Computed values

| crystal | space group | case | functional | remark | result |
|---|---|---|---|---|---|
| an O vacancy near the interface of amorphous Al2O3 on amorphous InGa3Zn2O8 | - | 6.7 Å into the amorphous InGa3Zn2O8 from interface 2, total charge 0, reaction: the O vacancy + H2 → 2 H on its cations | HSE06 + transition-state theory with a kT/h prefactor | one path at one site in one model; not checked against measurements | log10 of the zero-point-corrected forward rate per second (at 125 °C) -0.9; log10 of the zero-point-corrected forward rate per second (at 400 °C) 5.0; log10 of the zero-point-corrected reverse rate per second (at 125 °C) 2.9; log10 of the zero-point-corrected reverse rate per second (at 400 °C) 7.2 |
| reaction Mo(N(CH3)2)2(NH3)* → Mo(N(CH3)2)2(NH2)* + H* on Mo/N-terminated β-Mo2N(001) | - | - | optB88-vdW//rev-vdW-DF2 | this method puts whole depositions too far uphill | reaction energy (each species adsorbed separately) -0.17 eV |
| α-quartz SiO2 | P3221 | vanadium (V, which isn't a vacancy) on Si's site, charge -1, spin 1, about C2 symmetry, nucleus: Si with 4 O at 1.58 to 1.63 Å, 3.16 Å from the atom with the most spin, mean of 2 alike, the lower in isotropic coupling's size of 2 such | r²SCAN on HSE06 geometries | - | net spin on the atom (in its Voronoi cell) 0.005 electrons |
| gaseous AlCl2(NH3) | - | name: amminedichloroaluminium | ωB97X-D3(BJ) | - | Hirshfeld charge on the Al atom 0.24 e; Hirshfeld charge on each Cl atom -0.28 e; Hirshfeld charge on the ammine ligand 0.32 e; Hirshfeld spin population on the Al atom 0.78; Hirshfeld spin population on each Cl atom 0.08; Hirshfeld spin population on the ammine ligand 0.07 |
| vertical stack of monolayer MoS<sub>2</sub> (top) and polar monolayer CuInP<sub>2</sub>S<sub>6</sub> (bottom) | - | 2×2 top layer, 1×1 polar bottom layer strained to fit, its intrinsic dipole pointing to MoS<sub>2</sub> above its Cu side | HSE06 on r²SCAN+rVV10 geometries | not checked against measurements | calculated band gap 2.08 eV |
| hydroxylated (0001) surface of wurtzite ZnO with 5.6 bridging OH groups per nm² | - | C atom (in C5H7O2; bonded to H and 2 C) of reacted acetylacetone (enol) (split into C5H7O2 (on Zn) and H (on O)), θ = 0.92 nm⁻² | r²SCAN on r²SCAN+rVV10 geometries | the slab has an unscreened polarization field; other products may be lower | Bader charge of C (ground state) 0.07 e; Bader charge of C (with the core hole, counting its charge) -1.24 e; adsorbate's gain of Bader electrons with the core hole (which overstates the charge transfer) 0.17 |
| reaction Si(CH3)(OC(CH3)(CHC(CH3)(O)))* → acac* + SiCH3* on Ru(0001) | - | acac: acetylacetonate | r²SCAN+rVV10//rev-vdW-DF2 | not checked against measurements | reaction energy (each species adsorbed separately) -0.08 eV |
| surface reaction CoCl<sub>2</sub>(ads) + Zn(ads) → CoCl(ads) + ZnCl(ads) on Co(0001) | - | - | RPBE//rev-vdW-DF2 | the saddle is only one stage's, and another may be higher; DFT didn't follow the whole path; the saddle is mainly another motion than the bond's breaking; the top lies below the separated reactants or products | activation barrier from the separately adsorbed reactants -0.04 eV |
| the gas-phase dissociative electron attachment e⁻ + CuF(NH2) → CuF⁻ + NH2 | - | - | CCSD(T)//ωB97X-D3(BJ) | not checked against measurements | thermochemical threshold energy at 0 K 1.34 eV |
| reduced-density amorphous InGaZnO<sub>4</sub> (ρ = 4.75 g cm⁻³) | - | Zn atom (bonded to 4 O; 3.12 Å from the defect) at an O vacancy (charge +2; the missing O was bonded to 1 In and 3 Zn; nearest metals In at 2.0 Å, Zn at 2.0 Å, Zn at 2.3 Å, Zn at 3.1 Å and Zn at 3.2 Å) | LAK on r²SCAN geometries | such values missed their lab check; a learned potential made the glass | quadrupole coupling C_Q of ⁶⁷Zn 8.0 MHz |
| EtCOOH adsorbed on β-Si3N4(0001) with 6.0 NH2 and 6.0 NH per nm² | - | molecularly adsorbed at 0.67 per nm² | rev-vdW-DF2//r²SCAN+rVV10 | not checked against measurements | adsorption energy (negative if bound) -0.70 eV |
| wurtzite AlN | P63mc | C on N's site, charge 0, spin 1/2, about Cs symmetry, nucleus: Al with 4 N at 1.89 to 1.91 Å, 2.98 Å from the atom with the most spin | HSE | the isotropic part lacks core polarization | isotropic ²⁷Al hyperfine coupling a 3.87 MHz; axial ²⁷Al hyperfine coupling b (A∥ = a + 2b) 0.35 MHz |
| Br-covered Ge(001)-2×1 | - | reaction H2(g) + Br* → H* + HBr(g) (exchange with a surface group; the two bonds swap partners) at a surface Ge atom, lateral cell area of 2.56 nm² | transition-state theory on RPBE//r²SCAN+rVV10 | not checked against measurements | log10 of the rate of crossing the barrier in s⁻¹ (from the gas at 1 Torr, per free site, 300 °C) -15.6; log10 of the rate of crossing the barrier in s⁻¹ (from the gas at 1 Torr, per free site, 400 °C) -12.6; log10 of the rate of crossing the barrier in s⁻¹ (from the gas at 1 Torr, per free site, 500 °C) -10.5 |
| hexagonal tantalum disilicide | P6<sub>2</sub>22 | gold incorporated on the silicon sublattice (Au<sub>Si</sub>) | PBEsol on r²SCAN geometries | not checked against measurements | solution energy (against bulk Au and bulk Si) 1.50 eV |
| wurtzite GaN with Sc on 33.3% of the cation sites | - | (0001) film at -1% biaxial strain, one quasi-random Ga32Sc16N48 cell, uniform polarization reversal through the layered hexagonal structure | r²SCAN+rVV10 | - | volume per cation site (at the transition state) 22.73 Å³; c/a ratio (at the transition state) 1.507; calculated band gap (at the transition state) 2.61 eV |
| the reactant complex of the gas-phase abstraction AlH(CH3)2 + Cl → AlH(CH2)(CH3) + HCl | - | doublet | PW6B95-D3(BJ)//ωB97X-D3(BJ) | not checked against measurements | enthalpy at 298 K relative to the separated reactants -198.3 kJ/mol |